zircon-type ZrSiO$_4$, As interstitial defect (As$_\text{i}$), in the lowest-energy configuration along its migration path by DFT-r2SCAN (remark: a rival form or path lies close; not checked against measurements) => lowest of the three principal elastic dipole components, charge +3, Fermi level pinned to the VBM (positive = lattice dilation) 12.0 eV, middle eigenvalue of the elastic dipole tensor, charge state +3, E$_F$ at the valence band maximum (positive for lattice expansion) 24.9 eV, elastic dipole tensor, max. principal value (q = +3, E$_F$ at VBM, > 0 for expansion) 31.0 eV
amorphous In-Ga-Zn oxide (In:Ga:Zn = 1:4:1), O atom (neighbours Ga at 1.82 Å (which has 4 O), Ga at 1.98 Å (5 O), In at 2.22 Å (5 O)), defect-free, quenched sample 7, 1 eV broadening, energy scale calibrated to ZnO's measured peak by r2SCAN with half a core hole (remark: not checked against measurements; a learned potential made the glass) => σ$_{peak}$ (O K-edge absorption, 1st of 3 peaks) 1.06 Mb, O K-edge XANES peak height (absolute cross section, 2nd of 3 peaks) 0.89 Mb, O K-edge XANES intensity at the top of peak 3 of 3 (as a cross section) 0.57 Mb
the reaction Al(dmap)I2* → AlI2* + dmap* on Al/Cu-terminated θ-CuAl2(101), dmap: 1-dimethylamino-2-propoxide by optB88-vdW//rev-vdW-DF2 (remark: this method puts whole depositions too far uphill) => energy of reaction with all species adsorbed separately 0.09 eV
Ruddlesden-Popper Sr$_5$Ti$_4$O$_{13}$ with 2 Ti replaced by Zr per 2 formula units, lowest arrangement found, stress-free, space group Cc, the ideal Ruddlesden-Popper cell's axes a ≤ b, single domain at 0 K and fixed strain by DFT (LDA) (remark: the same calculation in r2SCAN+rVV10 missed its lab check; the cell is polar, so this may be a frozen ferroelectric's response) => lowest principal value of the static dielectric constant κ 33.4, second-largest eigenvalue of the total (electronic + ionic) dielectric tensor 143, largest eigenvalue of the static dielectric tensor 151
gaseous ZrOCl2, name: dichlorooxozirconium by G0W0@ωB97X-D3(BJ)//ωB97X-D3(BJ) (remark: not checked against measurements) => electron binding energy of occupied level 7, numbered downward from the highest with degenerate levels taken together 24.5 eV, electron binding energy of occupied level 8, numbered downward from the highest with degenerate levels taken together 26.8 eV, electron binding energy of occupied level 9, numbered downward from the highest with degenerate levels taken together 38.9 eV
amorphous SiO$_2$ surface with 4.1 OH groups per nm², band of the bend of OH bonded to Si (mixed with the motion of the slab's own bonds; the higher in wavenumber of 2 such; one mode per cell) at the reacting site before the step O-H* + SiCl4 → O-SiCl3* + HCl, cell area 1.5 nm² by DFT-PBEsol (remark: not checked against measurements; one small patch, and a learned potential made the glass; less sure, as it couples to atoms that were held) => per-cell infrared absorption intensity for light polarized normal to the surface 76 km/mol
wurtzite AlN (space group #186), Ti dopant on an Al site (Ti$_\text{Al}$), q = -1, S = 2/2, n$_{def}$ = 1×10²⁰ cm⁻³, without phonon–carrier scattering, orientational average by PBEsol (partly with r2SCAN force constants) + T-matrix and Boltzmann transport (remark: the same calculation in r2SCAN missed its lab check on dopants that give free carriers; the defect's scattering is probably a little low; leaves out scattering by the defect's spin or reorientation) => phonon thermal conductivity at 300 K with defect-induced force-constant changes but no mass difference 169 W/mK
monoclinic HfO2 (space group P21/c), interstitial W, net spin 0 μB at charge +2 and 1 μB at charge +1 by HISS (remark: such values missed their lab check) => ΔE$_{rel}$ at q = +2, initial geometry q = +1 1.28 eV, S (q = +2, from the q = +1 geometry) 49, energy of the effective phonon mode at charge +2, 1D configuration coordinate for the +2/+1 transition 22 meV, ΔE$_{rel}$ at q = +1, initial geometry q = +2 1.55 eV, S (q = +1, from the q = +2 geometry) 72, energy of the effective phonon mode at charge +1, 1D configuration coordinate for the +2/+1 transition 19 meV
one Cr atom on defective free-standing monolayer 1H-MoS$_2$ (a single V_S in the upper face) under 6% biaxial tension, adsorption from the upper side, relaxed by r2SCAN+rVV10 (remark: this method missed its lab check) => out-of-plane position relative to the sheet center plane 1.71 Å
Ta$_2$N (space group #162), Os impurity, chemical-potential range limited by precipitation of the pure elements or by vacancies forming spontaneously, without other compounds as competing phases by PBEsol on r2SCAN geometries (remark: not checked against measurements) => Ta-rich equilibrium activation enthalpy of interstitial diffusion, with its most stable site as the zero of energy 5.70 eV, N-rich equilibrium activation enthalpy of interstitial diffusion, with its most stable site as the zero of energy 7.28 eV
RuSi (space group #221), uniaxial deformation normal to the (111) planes, Poisson effect suppressed by DFT-r2SCAN (remark: past the first instability in r2SCAN) => tensile stress (true) at 27% extension 33.4 GPa, tensile stress (true) at 30% extension 33.4 GPa, tensile stress (true) at 33% extension 33.5 GPa, tensile stress (true) at 36% extension 33.5 GPa, tensile stress (true) at 39% extension 33.5 GPa, tensile stress (true) at 42% extension 33.5 GPa
HF$_2$⁻-induced Si–O bond scission in Si(CH$_3$)(OH)$_2$–OSi(OH)$_3$ (low-k OSG cluster model) in aqueous solution, with 3 extra explicit water molecules and 1 M etchant, via an associative route by ωB97M-V/SMD//B3LYP-D4 (remark: this method missed its lab check) => ΔE$_{elec}$ of the first intermediate (adduct) vs. separated reactants -41.4 kJ mol⁻¹
Al(CH$_3$CH(CH$_2$)CH$_3$)(EtCp)(ads) → Al(EtCp)(ads) + CH$_3$CH(CH$_2$)CH$_3$(ads) on RuAl(110) (mixed Al/Ru termination) by rev-vdW-DF2 => Al–C distance in the transition state, breaking bond 2.48 Å, abs(ν$_{imag}$) at the TS, rigid slab 90 cm-1, net atomic Bader charges summed over the adsorbate in the transition state 0.24 e, ZPE difference between transition state and initial state 0.00 eV
diamond cubic Si, In–O complex (In$_\text{Si}$–O$_\text{i}$), spin-polarized, total moment 1 μB at charge state 0 and 0 μB at charge state -1 by DFT-HSE06 (remark: the pair isn't bound at some charges) => offset ΔQ of the potential energy curve minima for charge states 0 and -1 4.53 amu^½ Å, ΔR$_{max}$ between charge states 0 and -1 0.87 Å
θ-Al$_2$O$_3$ (space group #12), Ga–vacancy complex (Ga$_\text{Al}$–V$_\text{O}$), charge -1, spin 1/2, on the Al site with 4 O at a mean 1.77 Å and the O site with 3 Al at a mean 1.79 Å, about C1 symmetry, nucleus: O with 3 Al at 1.75 to 1.89 Å, 1.89 Å from the atom with the most spin by r2SCAN on HSE06 geometries (remark: in a test radical the isotropic part was over 25% off the all-electron value) => ¹⁷O Fermi contact term -57.5 MHz, anisotropic part b of the ¹⁷O hyperfine interaction (A∥ = a$_{iso}$ + 2b) -6.81 MHz
hydroxyl-terminated wurtzite ZnO(0001) with bridging OH at a surface density of 5.6 nm⁻², surface Zn atom (bonded to 4 O; 1.4 Å below the adsorbate-free surface's top heavy atom) beside intact adsorbed ZnEt2, coverage 0.92 × 10¹⁴ cm⁻² by HSE06 ΔSCF on r2SCAN+rVV10 geometries (remark: its lab check passed, but had no case like this; the slab has an unscreened polarization field; the slab's own field lowers the top's lines by roughly 0.2 eV against the substrate's; at best metastable, as a reacted form is lower; a bond of the surface opens) => Zn 2p3/2 chemical shift referenced to the substrate's own Zn 2p3/2 line 0.53 eV